Computed values

| Crystal | Case | Functional | Calculated band gap [eV] |
|---|---|---|---|
| SeTeW | two-dimensional (2D) nanosheet | PBE+D3(BJ) | 1.44 |